formula	space group	case	functional	remark	result	observed
K2Li2ThS4	C2/m	(010) surface, 6.2 Å film	HISS	doubtful: it includes the strain energy of another functional's geometry	specific surface energy 0.73 J m⁻²	-
Nb5Mo5Si6	P1, no. 1	-	HSE06	-	density of states within about 0.4 eV of the Fermi energy 0.438 states/eV per atom	-
Ca3InN3	Cmcm	(001) surface, 5.0 Å film	HISS	-	E_vac − E_CBM 2.56 eV	-
Ti4C2AsP	P-6m2, no. 187	neutral Ti vacancy (site 2 of 2), 32-atom cell, from the pure elements	r²SCAN+D3(BJ)	-	E_form 5.11 eV	-
CsKC2	Pnma, no. 62	(010)-oriented surface, 14.6 Å film	PET-MAD-S 1.6+D3(BJ) (machine-learned potential)	-	specific surface energy 0.39 J m⁻²	-
AgAuSn8	C222, no. 21	-	LDA (VWN)	-	density of states within about 0.4 eV of the Fermi energy 0.439 states/eV per atom	-
Mg4STe3	Pmn21, no. 31	Ga on the Mg site (site 3 of 3), 1 in 16	HSE06	-	calculated largest gap near EF 1.719 eV; calculated energy gap between occupied and unoccupied states 0.432 eV; cell spin magnetic moment 1 Bohr magnetons; largest atomic spin magnetic moment 0.246 Bohr magnetons	-
Sc3Rh2In3	P-62m, no. 189	(10-10)-oriented surface, 12.8 Å film	HISS	-	work function 3.52 eV	-
AgInTe2	I-42d, no. 122	Cd on the In site, 1 in 8	r²SCAN+rVV10	-	calculated largest gap near EF 0.594 eV; calculated energy gap between occupied and unoccupied states 0.000 eV	undoped AgInTe2 (chalcopyrite, I-42d): band gap = 0.96 eV
FePdP	P4/nmm, no. 129	(100)-oriented surface, 10.8 Å film	PBEsol+SOC	-	density of states within about 0.2 eV of the Fermi energy 0.831 states/eV per atom; largest atomic spin magnetic moment 2.017 Bohr magnetons; largest orbital moment magnitude on any atom 0.082 Bohr magnetons	-
NaAsS2	C2/c	(001) surface, 8.2 Å film	PBEsol	-	specific surface energy 0.20 J m⁻²	-
Ag3Al	C2/m, no. 12	(100)-oriented surface, 8.0 Å film	r²SCAN	-	nearest-neighbor distance averaged over all atoms 2.721 angstrom; height difference between the highest and lowest nuclei in the film 6.579 angstrom; shortest interatomic distance d_min 2.676 angstrom	-
epsilon-FeSi	-	(001)-oriented surface, 8.8 Å film	r²SCAN	-	nearest-neighbor distance averaged over all atoms 2.297 angstrom; height difference between the highest and lowest nuclei in the film 7.624 angstrom; shortest interatomic distance d_min 2.261 angstrom	-
Ba2IrO4	I4/mmm, no. 139	(100)-oriented surface, 8.0 Å film	HSE03	-	work function 3.47 eV	-
Ti3Co2Ga3	P-62m, no. 189	(10-10)-oriented surface, 5.7 Å film	r²SCAN	-	specific surface energy 2.43 J m⁻²	-
Nb2Mo	I4/mmm, no. 139	(100)-oriented surface, 8.0 Å film	PBEsol	-	specific surface energy 3.09 J m⁻²	-